Computed values

| compound | system | functional | remark | Bader net atomic charge of the reacting O at the saddle point [e] | Bader net atomic charge of the reacting Ru at the saddle point [e] | Bader net atomic charge of the reacting C at the saddle point [e] |
|---|---|---|---|---|---|---|
| a-SiO$_{2}$ slab with 4.1 surface OH per nm² | reaction Ru(tmm)(CO)3 → Ru(tmm)(CO)2* + CO (Ru(tmm)(CO)3 = tricarbonyl(trimethylenemethane)ruthenium) at a full inhibitor layer of trimethoxy(propyl)silane (bound by Si(nPr)(OMe)3 + H* → SiC5H13O2* + CH4O; 2.8 per nm²), less one molecule per cell,, slab cell with a surface area of 1.45 nm² | r2SCAN+rVV10 | an unconfirmed saddle; one patch of a glass that a learned potential made; the slab has a lower form | -1.49 | 0.89 | 1.15 |